{"formula": "Ir2MnZn", "sg": "Fm-3m, no. 225", "xc": "r2SCAN meta-GGA", "D(EF) with spin-orbit interaction [per eV per atom]": 0.55, "E_coh (SOC) [eV atom⁻¹]": 4.69}
{"formula": "Ga2LaY", "sg": "P4/mmm, no. 123", "xc": "r2SCAN meta-GGA", "electric field gradient (EFG) Vzz at gallium nuclei [×10²¹ V/m²]": 0.06, "(Vxx − Vyy)/Vzz at the Ga site": 0.00, "size of the Ga NMR quadrupolar coupling CQ [MHz]": 0.240, "highest ν_NQR(Ga) [MHz]": 0.120}
{"formula": "AlGaRb2S4", "sg": "Fddd, no. 70", "xc": "r²SCAN+rVV10", "hole mass along the a-axis [m0]": 1.3, "hole effective mass along the b axis [m0]": 1.5, "effective hole mass along the crystallographic c axis [m0]": 22}
{"formula": "O24P6Sb2Ti3", "sg": "R3, no. 146", "xc": "HSE06 hybrid DFT", "theoretical minimum direct band gap [eV]": 3.86, "theoretical E_gap with SO coupling [eV]": 3.85, "theoretical minimum direct band gap with spin-orbit coupling [eV]": 3.86}
{"formula": "O12PdSr4Ti3", "sg": "P-1, no. 2", "xc": "HSE06 hybrid DFT", "theoretical E_gap with SO coupling [eV]": 2.25}
{"formula": "InPS2Se2", "sg": "P1, no. 1", "xc": "r²SCAN+rVV10", "C44 [GPa]": 22.6, "C55 [GPa]": 22.0, "C66 [GPa]": 13.9, "C14 [GPa]": 2.4, "C15 [GPa]": -1.6, "C16 [GPa]": -0.8}
{"formula": "Br6HgLi2Pb", "sg": "R3, no. 146", "xc": "r²SCAN+rVV10", "nearest-neighbour Li–Br distance [Å]": 2.63, "nearest-neighbour Hg–Br distance [Å]": 2.74, "nearest-neighbour Pb–Br distance [Å]": 2.96}
{"formula": "HfTi2Zr5", "sg": "Immm, no. 71", "xc": "r2SCAN meta-GGA", "formation enthalpy [eV atom⁻¹]": 0.07}